Zr$_{3}$Fe (Cmcm, orthorhombic), $\mathrm{Mn_{Fe}}$ center, site fraction 1/6 by HSE06 => average DOS within approximately ±0.4 eV of the Fermi level 0.882 states/eV per atom
Hf$_{3}$NbS$_{8}$ (P$\bar{3}$m1, trigonal), $\mathrm{Br_{S}}$ center (site 3 of 4), site fraction 1/24 by r2SCAN+D3(BJ) => average DOS within approximately ±0.4 eV of the Fermi level 0.311 states/eV per atom
BaIrNiSi$_{2}$ (I$\bar{4}$m2, tetragonal), $\mathrm{Ag_{Ir}}$ center, site fraction 1/5 by vdW-DF => average DOS within approximately ±0.4 eV of the Fermi level 0.547 states/eV per atom
MnZnGa2 (P4/mmm), Cu substituting for Zn, 1 in 8 by r²SCAN => average DOS within approximately ±0.4 eV of the Fermi level 0.250 states/eV per atom, net spin magnetic moment per cell 0.000 μB, maximum atom-resolved spin moment 3.665 μB